Calculated properties

When Ho₂CrO₆ (P2₁/m) is calculated with HSE06 hybrid DFT (remark: 4f levels left out), the theoretical energy band gap is 3.16 eV.
When Sr2HgAs2 (Pmmn) is calculated with HSE06 hybrid DFT, the theoretical energy band gap is 0.57 eV.
We ran HSE06 hybrid DFT on BaSn(BO₃)F (Pm) and found that its theoretical energy band gap is 2.78 eV.
We ran r2SCAN meta-GGA on Na2Te (Fm-3m) and found that its theoretical energy band gap is 2.67 eV.
When γ′-Fe₃NiN is calculated with r2SCAN meta-GGA, the theoretical energy band gap is 0.00 eV.
When Zn2SeS3 (P21) is calculated with HSE06 hybrid DFT, the theoretical energy band gap is 2.17 eV.
Measurements on Ba2Pt9B6 (Ba2/3Pt3B2 type, hexagonal) find a band gap of 0 eV (a metal, no gap). We ran r2SCAN meta-GGA on Ba₂Pt₉B₆ (P6/mmm) and found that its theoretical energy band gap is 0.00 eV.
We ran HSE06 hybrid DFT on MgSbAs (I2₁2₁2₁) and found that its theoretical energy band gap is 1.38 eV.
We ran rev-vdW-DF2 on PbGe2Br3Cl3 (P3) and found that its theoretical energy band gap is 2.45 eV.
When Ba₂InSbO₆ (Fm3̄m) is calculated with G0W0 with spin-orbit coupling, the theoretical energy band gap is 3.08 eV.
When LiBH₃ (Pa3̄) is calculated with r2SCAN meta-GGA, the theoretical energy band gap is 6.45 eV.
When LaAcAl₂O₆ (Pmma) is calculated with r2SCAN meta-GGA, the theoretical energy band gap is 4.30 eV.
We ran r2SCAN meta-GGA on NiBeSi₃ (P3m1) and found that its theoretical energy band gap is 0.00 eV.
When HgTaS₂ (Pbcm) is calculated with rev-vdW-DF2, the theoretical energy band gap is 0.00 eV.
When cotunnite-type SrH₂ (Pnma) is calculated with G0W0 with spin-orbit coupling, the theoretical energy band gap is 5.33 eV.
When BaBr₂ (P6̄) is calculated with DD-RSH-CAM with spin-orbit coupling, the theoretical energy band gap is 6.10 eV.
We ran r2SCAN+rVV10 on LaSbN₂ (C2/c) and found that its theoretical energy band gap is 0.87 eV.
When Ba₂SrBiN (Amm2) is calculated with HSE06 hybrid DFT, the theoretical energy band gap is 0.27 eV.
We ran HSE06 hybrid DFT on PtSn3SiO4 (R3m) and found that its theoretical energy band gap is 0.76 eV.
When KBa₂Bi₃O₉ (P3̄m1) is calculated with HSE06 hybrid DFT, the theoretical energy band gap is 0.00 eV.
We ran G0W0 with spin-orbit coupling on PbB4O7 (Pmn21) and found that its theoretical energy band gap is 6.13 eV.
We ran r2SCAN meta-GGA on ZrVSi (P4/nmm) and found that its theoretical energy band gap is 0.00 eV.
When HfTiBr4 (Pmmn) is calculated with HSE06 hybrid DFT, the theoretical energy band gap is 0.94 eV.
We ran r2SCAN+rVV10 on Ra₂Pt₂I (P6₃/mmc) and found that its theoretical energy band gap is 0.00 eV.